Computed values

According to r²SCAN, a-Hf-Zr-Al-Ta-O (cation ratio Hf:Zr:Al:Ta = 44:32:16:8) (remark: a learned potential made the glass) has a zero-frequency dielectric constant of 18.6.
According to r2SCAN with HSE06's shift, amorphous germanium-silicon-antimony-selenium (12 at.% Ge, 7 at.% Si, 45 at.% Sb and 36 at.% Se) (remark: a learned potential made the glass; this method failed a lab check: Tauc gap, between like materials) has a calculated E_Tauc of 0.597 eV.
According to r²SCAN, amorphous Ge28As21Se51 (remark: a learned potential made the glass) has a zero-frequency dielectric constant of 11.9.
At the r2SCAN+rVV10 level, a-Al-Ge-Te-O (cation ratio Al:Ge:Te = 23:17:60) (remark: a learned potential made the glass) shows a mass density ρm of 4.842 g/cm^3, a Young's modulus (Y) of 51.0 GPa, an average coordination number of the cations of 4.12, a mean bond length of 1.871 angstrom and an energy of formation of -1.63 eV per atom.